Calculated properties

## CoPdGeSi [P4mm, tetragonal]
PBE results
bulk modulus: 153 GPa

## TiCoNi2Si2 [Pmc21]
PET-OMat-S (machine-learned potential) results
bulk modulus: 171 GPa

## InGaAsN [Pmc2_1, orthorhombic]
PET-MAD-S 1.6 (machine-learned potential) results
bulk modulus: 95 GPa

## TaNSe [P4/nmm, tetragonal]
PBEsol results
bulk modulus: 197 GPa